Calculated properties

Formula & Space group & Method & Bulk modulus [GPa] \\
\hline
Ti4Rh4SnSb3 & P-43m & r2SCAN meta-GGA & 153 \\
Hf$_{5}$NiSn$_{3}$ & P6$_{3}$/mcm & r2SCAN meta-GGA & 126 \\
nickel diantimonide & Pnnm & r2SCAN meta-GGA & 96 \\
ScSb$_{3}$Te$_{6}$ & R$\bar{3}$m & r2SCAN+rVV10 & 30 \\
NdBi2O4I & P4/mmm & r2SCAN meta-GGA & 69 \\
Ta2WB2 & P4/mbm & r2SCAN meta-GGA & 306 \\
Nd$_{2}$TeS$_{2}$ & Pnma & r2SCAN+rVV10 & 71 \\
Fe7Ge3 & C2/m & r2SCAN meta-GGA & 142 \\